According to r2SCAN+rVV10, an Au$_{Rh}$ center in TiTaNbRh (P4mm, no. 99) (25% Au substitution) has an electronic density of states near the Fermi level (within about 0.4 eV) of 0.790 states/eV per atom. According to HSE06 hybrid DFT, a neutral Nb vacancy (site 4 of 4) in HfTaNb6 (Amm2) (32-atom cell) has an electronic density of states near the Fermi level (within about 0.4 eV) of 1.062 states/eV per atom. According to DFT (PBEsol), a Si$_{Ge}$ center in Bi$_2$Ge$_3$O$_9$ (P6$_3$/m, no. 176) (1/6 substitution) has a substitution energy E$_{sub}$ of -3.48 eV. According to HISS, a (100) slab of ScFeSi (I4/mmm, no. 139) (film thickness 3.8 Å) (remark: doubtful: it includes the strain energy of another functional's geometry) has a specific surface energy of 1.47 J m-2. According to r2SCAN meta-GGA, bismuth at the zinc position (Bi(Zn)) in LaInZnTe₃ (Cmcm) (substituted fraction x = 1/6) has a mean distance between the dopant and its 4 nearest neighbours of 3.174 angstrom and a volume change per atom of -0.031 %. According to r2SCAN+D3(BJ), HfZrSe$_2$Te$_2$ (C2/m, no. 12) has an electronic density of states near the Fermi level (within about 0.4 eV) of 0.229 states/eV per atom. According to DFT (PBEsol), Ti$_3$MoCu$_2$ (P4/mmm, no. 123) has an atomic volume of 14.5 A^3/atom. At the DFT (PBEsol) level, a (001) slab of K$_2$NiCl$_4$ (I4/mmm, no. 139) (film thickness 15.0 Å) shows a net magnetic moment μ of 0.04 μ_B/atom. According to evGW0@r2SCAN, S substituting for Se in zinc-blende MgSe (F-43m) (1 in 27) has a calculated largest spacing between adjacent energy levels near the Fermi level of 4.385 eV and a calculated energy gap between occupied and unoccupied states of 4.385 eV. In the lab, undoped MgSe (zinc blende, F-43m) shows a band gap of 4.05 eV (300 K). At the DFT (PBEsol) level, a Sb$_{Mn}$ center in G-phase MnAl$_{12}$ (1/4 substitution) shows a substitution energy E$_{sub}$ of 4.13 eV. According to HSE06 hybrid DFT, Lu$_4$S$_5$O$_3$ (Cm, no. 8) has a nearest-neighbor distance averaged over O atoms of 1.826 angstrom and a nearest-neighbor distance averaged over S atoms of 2.250 angstrom. According to optB86b-vdW, a (100) slab of LaIr$_2$Ga$_2$ (P4/nmm, no. 129) (film thickness 8.5 Å) has a work function φ of 4.10 eV.